First-principles data

Q: What does DFT (r2SCAN) give for Ni2RuSe6 (P21/c)?
A: The average volume per atom is 18.6 Å³ per atom.

Task: estimate the r²SCAN+rVV10 result for CsRuCu3As2 (Pnma).
Answer: average volume per atom 19.6 Å³ per atom